Computed values

crystal & symmetry & theory & remark & PdNiP–CrNiP mixing energy (P-62m endmembers as reference) [meV/atom] \\
\hline
CrPd2Ni3P3 & Amm2 & PBEsol+SOC & doubtful: it includes the strain energy of another functional's geometry & -26.19 \\